DFT results

With r²SCAN, we obtain for (0001) cleavage of beryllia (BeO) in #186 (wurtzite phase) (remark: this method missed its lab check; may depend on the slab's thickness; leaves out plastic flow and lattice trapping) a Griffith fracture toughness K_Ic of 1.37 MPa m^0.5. Calculations on (211) cleavage of CuBe intermetallic in #221 with r²SCAN (remark: this method missed its lab check; leaves out plastic flow and lattice trapping) yield a mode I critical stress intensity factor from the Griffith criterion, minimized over crack-front directions of 0.98 MPa m^0.5 and a maximum Griffith mode-I fracture toughness over crack-front directions of 1.04 MPa m^0.5.